Simulation summary

Within DFT (LDA), Zr₂CuP (Amm2) is found to have an electronic DOS in a window of about ±0.2 eV centered on the Fermi energy of 0.626 states/eV per atom and a mean carrier speed at the Fermi energy of 3.618 10⁵ m/s.
Within DFT-PBEsol, Ca₆TiO₈ (Fm3̄m) is found to have a wavenumber of the lowest-lying optical phonon at the Brillouin zone centre (negative if imaginary) of 126.7 1/cm, a one-third of the trace of the high-frequency dielectric tensor of 3.892, a directionally averaged lattice thermal conductivity κL at 300 K of 7.505 W m⁻¹ K⁻¹, a mean phonon thermal conductivity κph at 300 K, excluding phonon-isotope scattering of 7.566 W m⁻¹ K⁻¹, a directionally averaged long-wavelength refractive index of 1.973 and a ne − no of 0.000.
Within PET-OMat-S (machine-learned potential), TiNiIn₅ (P4/mmm) is found to have a wavenumber of the lowest-lying optical phonon at the Brillouin zone centre (negative if imaginary) of 70.84 1/cm.
InAlN2 (R-3m) (+3.6% biaxial strain in the (0001) plane) was studied in DFT-PBEsol, where its wavenumber of the lowest-lying optical phonon at the Brillouin zone centre (negative if imaginary) equals 170.4 1/cm.
Within DFT (r2SCAN), VPd₃Au₂ (Cmmm) (remark: not the ground state) is found to have a net magnetization of 0.35 μB/atom.
CsRbNaIrCl₆ (F4̄3m) was studied in DFT (LDA), where its harmonic mean of the directional hole effective masses equals 2.394 m₀.
Within DFT (r2SCAN), LaFeGe₃ (I4mm) (-1.5% biaxial strain in the (001) plane) is found to have a wavenumber of the lowest-lying optical phonon at the Brillouin zone centre (negative if imaginary) of 101.2 1/cm.
LaPdGe2Si (I4mm) (+2% biaxial strain in the (100) plane, other dimensions held) was studied in MACE-MPA-0 (machine-learned potential) (remark: without LO-TO splitting), where its highest-frequency Γ mode without LO–TO splitting equals 282 1/cm.
CsRb₂At₃ (P3̄m1) was studied in MS0, where its me* equals 0.31 m₀.
Within PET-OMAD-S (machine-learned potential), CaPbSSe (R3m) (remark: without LO-TO splitting) is found to have a highest-frequency Γ mode without LO–TO splitting of 210 1/cm.
MgInGaTe₂S₂ (P1) was studied in DFT (r2SCAN), where its static εr equals 9.5.
Within hybrid DFT (HSE06), Sc2Se2Te (R-3m) is found to have a calculated minimum direct energy gap of 2.336 eV.
Within DFT (LDA), Cs₂La₂ZnCdS₆ (Amm2) is found to have a me* of 0.33 m₀.
Within DFT-PBEsol, Sc₂Cd (P6₃/mmc) is found to have a K0 of 70 GPa.
KBaSc₂O₆ (P4/mmm) was studied in DFT (LDA), where its electronic DOS in a window of about ±0.2 eV centered on the Fermi energy equals 1.293 states/eV per atom.
Within MACE-MPA-0 (machine-learned potential), Ta3Mn2Fe (P4/mmm) is found to have an isotropic shear modulus μ (Hill approximation) of 103.8 GPa, a Hill-averaged Young's modulus of 272.9 GPa, an elastic stiffness coefficient c11 of 408.3 GPa, an elastic stiffness coefficient c12 of 168.2 GPa, an elastic stiffness coefficient c13 of 165.4 GPa and an elastic stiffness coefficient c33 of 397.0 GPa.
LiScI₄ (P2/m) was studied in optB88-vdW, where its wavenumber of the lowest-lying optical phonon at the Brillouin zone centre (negative if imaginary) equals 50.45 1/cm.
Within DFT (LDA), BaSr2SnO (P4/mmm) is found to have a K0 of 51 GPa.
Within DFT (r2SCAN), NaGaS2 (P-3m1) is found to have a harmonic mean of the directional hole effective masses of 0.585 m₀.
Within mBEEF, TlAlMo2O8 (P-3m1) (on the lattice of CsAlMo2O8) is found to have a calculated electronic band gap of 4.30 eV.
BaLaCuS3 (Cmcm) was studied in SevenNet-l3i5 (machine-learned potential), where its atomic volume equals 25.5 Å3/atom.
Within r2SCAN+SOC, InGa₅AlSb₇ (R3m) is found to have a formation energy per atom of -0.22 eV/atom.
Ni2CuIn3 (P-3m1) was studied in DFT (LDA), where its formation energy per atom equals -0.08 eV/atom.
Pt2Mg3In (Pn-3m) was studied in DFT (r2SCAN) (remark: doubtful), where its electronic DOS in a window of about ±0.4 eV centered on the Fermi energy equals 0.376 states/eV per atom and its mixing enthalpy with respect to Fm3̄m PtIn₂ and Fm3̄m PtMg₂ equals -23.14 meV/atom.